compound	symmetry	functional	result
ZrSBr	Pmmn	rev-vdW-DF2	density 4.67 g/cm³; energy above competing phases -2 meV/atom; states at Fermi level 0.39 per eV per atom
La3Ac3B2N7	Cm	r2SCAN+rVV10	density 8.05 g/cm³; energy above competing phases 6 meV/atom
Hf2TaAuB4	P-6m2, #187	r2SCAN	density 13.45 g/cm³; energy above competing phases 144 meV/atom; cohesive energy 6.90 eV/atom; states at Fermi level 0.22 per eV per atom
Zr2HgN	P63/mmc, #194	r2SCAN	density 9.54 g/cm³; energy above competing phases -34 meV/atom; states at Fermi level 0.35 per eV per atom
CuCdCl3	R-3c, #167	r2SCAN+rVV10	density 4.24 g/cm³; cohesive energy 2.95 eV/atom
Ca2RuH4	I4/mmm, #139	r2SCAN	density 3.47 g/cm³; energy above competing phases 42 meV/atom; states at Fermi level 0.02 per eV per atom
Ca5MgP4	Pm, #6	r2SCAN+rVV10	density 2.28 g/cm³; energy above competing phases 23 meV/atom; cohesive energy 3.98 eV/atom
CHAsO	Pmn21, #31	r2SCAN	density 4.10 g/cm³; energy above competing phases 561 meV/atom; cohesive energy 4.00 eV/atom
Rb2Pd3S4	Fmmm, #69	r2SCAN+rVV10	density 4.74 g/cm³; energy above competing phases -48 meV/atom; cohesive energy 3.89 eV/atom
BaIr2B2	I4/mmm, #139	PBE	density 10.07 g/cm³; energy above competing phases -38 meV/atom; cohesive energy 6.32 eV/atom; states at Fermi level 0.25 per eV per atom
Li2HgSnTe4	I-4, #82	r2SCAN+rVV10	density 5.37 g/cm³; energy above competing phases 5 meV/atom; cohesive energy 2.74 eV/atom
A15 V3Pt	Pm-3n, #223	r2SCAN	density 10.49 g/cm³; cohesive energy 5.42 eV/atom; states at Fermi level 1.03 per eV per atom